Computed values

According to r2SCAN+rVV10, K4UNp3S8 (R-3m) has an average Bader volume of K of 20.9 Å3, an average Bader volume of U of 21.5 Å3, an average Bader volume of Np of 21.3 Å3 and an average Bader volume of S of 32.8 Å3.
According to r²SCAN, Ag2Se2O7 (P21/c, #14) has an average Bader volume of Ag of 19.4 Å3, an average Bader volume of Se of 8.7 Å3 and an average Bader volume of O of 15.7 Å3.
At the r²SCAN level, Ca3Ni4P4 (Immm, #71) shows an average Bader volume of Ca of 12.4 Å3, an average Bader volume of Ni of 14.2 Å3 and an average Bader volume of P of 20.0 Å3.
At the r²SCAN level, KLiBaZnF6 (F-43m) shows an average Bader volume of K of 17.2 Å3, an average Bader volume of Li of 2.8 Å3, an average Bader volume of Ba of 22.4 Å3, an average Bader volume of Zn of 8.1 Å3 and an average Bader volume of F of 13.3 Å3.
According to r²SCAN, CsPd2F5 (Imma, #74) has an average Bader volume of Cs of 34.7 Å3, an average Bader volume of Pd of 16.1 Å3 and an average Bader volume of F of 14.1 Å3.
According to r²SCAN, Ta3V (Cmcm) has an average Bader volume of Ta of 18.6 Å3 and an average Bader volume of V of 13.0 Å3.
According to r²SCAN, CoPt5Sb (P4/mmm, #123) has an average Bader volume of Co of 9.9 Å3, an average Bader volume of Pt of 17.9 Å3 and an average Bader volume of Sb of 16.9 Å3.
At the r²SCAN level, SrAg2ZnGa (Imm2, #44) shows an average Bader volume of Sr of 19.9 Å3, an average Bader volume of Ag of 24.1 Å3, an average Bader volume of Zn of 19.3 Å3 and an average Bader volume of Ga of 21.8 Å3.
According to r2SCAN+rVV10, KSnAs (P63mc, #186) has an average Bader volume of K of 22.9 Å3, an average Bader volume of Sn of 35.5 Å3 and an average Bader volume of As of 34.6 Å3.
At the r²SCAN level, Y3Ni2RhIn3 (P-62m, #189) shows an average Bader volume of Y of 16.1 Å3, an average Bader volume of Ni of 22.3 Å3, an average Bader volume of Rh of 22.3 Å3 and an average Bader volume of In of 23.3 Å3.
At the r²SCAN level, NiMn3Cr8S16 (R3m, #160) shows an average Bader volume of Ni of 13.7 Å3, an average Bader volume of Mn of 13.7 Å3, an average Bader volume of Cr of 9.7 Å3 and an average Bader volume of S of 23.4 Å3.
At the r²SCAN level, RhPdB (Fdd2, #43) shows an average Bader volume of Rh of 14.3 Å3, an average Bader volume of Pd of 15.1 Å3 and an average Bader volume of B of 6.8 Å3.
At the r2SCAN+U level, V5O12 (P1, #1) shows an average Bader volume of V of 6.6 Å3 and an average Bader volume of O of 12.8 Å3.
At the r²SCAN level, TbCuIn (P-62m, #189) shows an average Bader volume of Tb of 18.2 Å3, an average Bader volume of Cu of 20.0 Å3 and an average Bader volume of In of 24.6 Å3.
At the r2SCAN+rVV10 level, BiCuPdTe3 (P212121) shows an average Bader volume of Bi of 28.3 Å3, an average Bader volume of Cu of 16.1 Å3, an average Bader volume of Pd of 20.9 Å3 and an average Bader volume of Te of 31.9 Å3.
According to r²SCAN, Ca2Ir (C2/m, #12) has an average Bader volume of Ca of 16.4 Å3 and an average Bader volume of Ir of 44.8 Å3.